Simulation summary

r2SCAN+rVV10 run on orthorhombic GaAlSi2As2(010) surface in No. 31 finished: surface energy σ = 0.85 J/m²
r²SCAN run on rhombohedral GeSb4As3 in No. 160 finished: D_calc = 6.10 g/cm³, crystal binding energy relative to isolated atoms = 2.79 eV/atom, electronic density of states at the Fermi level N(E_F) = 0.196 per eV per atom
GGA-PBEsol run on rhombohedral Ta2Zn3Al14Ge in No. 166 finished: magnetization M = 0.00 μB per atom
HSE06+D3 run on Ga2SiTe in I-42d finished: volume per atom = 24.9 Å^3/atom
r²SCAN run on ZnCoS2 in P-4m2, (100) surface finished: surface energy σ = 0.69 J/m²
Boltzmann equation in PET-OMat, on a structure that the potential relaxed and DFT didn't run on gamma-Ni2SiO4, temperature: 300 (remark: without scattering by spins) finished: average phonon thermal conductivity at 300 K from Boltzmann transport with an ML potential = 24.73 W/m-K, largest principal value of the lattice thermal conductivity tensor at 300 K (machine learning interatomic potential, phonon BTE) = 24.73 W/m-K, lowest principal lattice thermal conductivity (LTC) at 300 K from a phonon BTE calculation with a machine learning potential (MLP) = 24.73 W/m-K, ratio of largest to smallest principal lattice thermal conductivity at 300 K from the phonon Boltzmann equation with a machine-learnt potential = 1.00, isotropic average of κ_l at 300 K in the absence of isotopic disorder (MLFF-based Boltzmann transport calculation) = 25.33 W/m-K, lattice contribution to the a-axis thermal conductivity at 300 K (MLFF + BTE) = 24.73 W/m-K
r²SCAN run on MgGa2HfN4 in R-3m finished: D_calc = 7.19 g/cm³, energy relative to competing phases = 148 meV/atom, crystal binding energy relative to isolated atoms = 5.13 eV/atom
r2SCAN+rVV10 run on orthorhombic K2CaHgSbAs in No. 26 finished: formation enthalpy = -0.71 eV/atom
an optimally tuned hybrid (PBE-based) run on rhombohedral Li2Ca8O9 in No. 166 finished: calculated energy difference ΔE_g between the smallest direct and fundamental band gaps using the optimally tuned (OT) hybrid = 0.43 eV, tuned short-range Fock exchange fraction α = 29.1 %, second central moment of the Wannier function used in the tuning procedure = 1.16 Å²
r²SCAN run on OsGe2 in C2/m, (110) surface finished: E_vac − E_F = 4.78 eV
r²SCAN run on C15 CaAl2 in No. 227 finished: electrical resistivity due to phonon scattering at 300 K in the direction of highest conductivity (r²SCAN plus any spin-orbit coupling correction) = 10.13 μΩ cm, density × phonon-limited electrical resistivity at 300 K = 25.0 μΩ cm g/cm³
strained cells' stresses (r2SCAN+rVV10) run on Au3NbTe4 in P-43m, temperature: 900, carriers: electrons, doping: 19 finished: longitudinal modulus M passed to AMSET = 58 GPa